Crystal & Case & Method & Remark & log10(R_Cu(111)/R_SiO$_{2}$) for uptake at 150 °C & log10(R_Cu(111)/R_SiO$_{2}$) for uptake at 250 °C & log10(R_Cu(111)/R_SiO$_{2}$) for uptake at 350 °C \\
\hline
bare Cu(111) surface relative to amorphous SiO$_{2}$ with 4.1 OH nm⁻² & initial uptake of tetrakis(dimethylamido)hafnium after the inhibitor butylphosphonic acid (100 Pa; a layer with a one-molecule gap in each cell wherever it stays), precursor at 10 Pa & transition-state theory on rev-vdW-DF2//r2SCAN+rVV10 (no better than guessing on published processes) & this method missed its lab check on sticking probabilities; first steps on ideal surfaces, not a film's selectivity; one patch of a glass that a learned potential made; the slab has a lower form; this approach missed its lab check on selectivity; uptake on Cu(111) may be too low; uptake on SiO2 may be too high & -24.3 & -21.4 & -19.5 \\